## Li2Cu5Si4O14 in P-1
r2SCAN+U results
strength of the strongest infrared line: 2169 km/mol per formula unit
strength per volume of all the infrared lines: 59.74 km/mol per Å³
share of the strongest infrared line in the strength of all: 13 %
highest vibration at Γ, without the longitudinal shift: 1015 cm⁻¹

## La$_{2}$MgMnO$_{6}$ in No. 14
r2SCAN results
strength of the strongest infrared line: 1059 km/mol per formula unit
strength per volume of all the infrared lines: 81.35 km/mol per Å³
share of the strongest infrared line in the strength of all: 11 %
highest vibration at Γ, without the longitudinal shift: 718 cm⁻¹